compound  space group  case  theory  remark  result
tetragonal Nb8Ag  I4/mmm  -0.5% biaxial strain in the (001) plane  MVS  -  near-Fermi-level density of states (DOS, window half-width ≈ 0.2 eV) 0.929 states/eV per atom
tetragonal Ti2RuZn  P4/mmm  +2% uniaxial strain along [001]  SCAN  -  near-Fermi-level density of states (DOS, window half-width ≈ 0.2 eV) 0.393 states/eV per atom; mean carrier speed at the Fermi energy 3.136 10⁵ m/s
Mo2GaC MAX phase  P6_3/mmc  +2% biaxial strain in the (0001) plane  HSEsol  -  near-Fermi-level density of states (DOS, window half-width ≈ 0.2 eV) 0.432 states/eV per atom; energy relative to the unstrained structure 6.358 meV/atom; average in-plane stress (tensile positive) 4.301 GPa
rhombohedral CuAlSn2O6  R3  at 8 GPa  LAK  -  near-Fermi-level density of states (DOS, window half-width ≈ 0.2 eV) 0.569 states/eV per atom
tetragonal MgMnCo2  P4/mmm  -  hybrid DFT (HSE06)  doubtful: it relaxed to a cell whose proportions differ from the given one's by over 8%  near-Fermi-level density of states (DOS, window half-width ≈ 0.2 eV) 0.405 states/eV per atom; electron spin polarization in an energy window around E_F -28.77 %; Voigt–Reuss–Hill shear modulus 48.35 GPa; Young's modulus (Voigt–Reuss–Hill average) 116.8 GPa; elastic stiffness c11 102.0 GPa; elastic stiffness c12 55.82 GPa
trigonal HfW3C2As2  P3m1  -  DFT (r2SCAN)  -  near-Fermi-level density of states (DOS, window half-width ≈ 0.2 eV) 0.432 states/eV per atom
orthorhombic ReNi2  Cmcm  -  mBEEF  -  near-Fermi-level density of states (DOS, window half-width ≈ 0.2 eV) 0.675 states/eV per atom
LaRh2Zn3  P6/mmm  +2% uniaxial strain along [1-100]  vdW-DF3-opt1  -  near-Fermi-level density of states (DOS, window half-width ≈ 0.2 eV) 0.483 states/eV per atom
tetragonal SrMg2ZnGa  I4mm  -  SOGGA11  -  near-Fermi-level density of states (DOS, window half-width ≈ 0.2 eV) 0.668 states/eV per atom
tetragonal Co4PtAl5  P4/mmm  +1.12% shear strain between [110] and [001]  WC  -  near-Fermi-level density of states (DOS, window half-width ≈ 0.2 eV) 0.349 states/eV per atom
cubic PbTaO3  Pm-3m  -  LDA (VWN)  -  near-Fermi-level density of states (DOS, window half-width ≈ 0.2 eV) 0.427 states/eV per atom
hexagonal BaTlS6I  P-6m2  -  hybrid DFT (HSE06)  doubtful  near-Fermi-level density of states (DOS, window half-width ≈ 0.2 eV) 0.264 states/eV per atom